DFT results

At the GGA-PBEsol level, orthorhombic In₂AlP₃ (Imm2) shows a CBM effective mass of 0.11 m_e.

At the HSE06 hybrid DFT level, 4H-silicon carbide (P6₃mc) shows a CBM effective mass of 0.34 m_e. As measured, SiC (P63mc) has an electron mass of 0.36 m_e (4H, conductivity).